Computed values

According to r2SCAN+D4, orthorhombic C2Cl4N3P (space group Cmcm) has a direction-averaged hole mass mh (harmonic mean) of 1.827 m0.
At the MACE-MPA-0 (machine-learned potential) level, orthorhombic MnFe3Co3 (space group Fmm2) shows a formation enthalpy of 0.0 eV atom⁻¹.
According to optB88-vdW, orthorhombic PbWO3 (space group Cmmm) (remark: doubtful: it includes the strain energy of another functional's geometry) has a formation enthalpy of -1.8 eV atom⁻¹.
According to DFT-LDA, orthorhombic VFePd4 (space group Cmmm) (remark: doubtful) has a DOS within ~0.4 eV of EF of 0.855 states/eV per atom and a maximum local spin moment of 2.473 Bohr magnetons.